Calculated properties

| Formula | Space group | Case | Functional | DOS within ~0.4 eV of E<sub>F</sub> [states/eV per atom] |
|---|---|---|---|---|
| Ga3AsSb2 | P3m1 | Sn substituting for Ga (next to 1 As and 3 Sb), 1 in 12 | PBE | 0.127 |
| TaWMoN<sub>3</sub> | No. 146 | neutral Ta-on-Mo antisite, 24-atom simulation cell | PBE | 0.448 |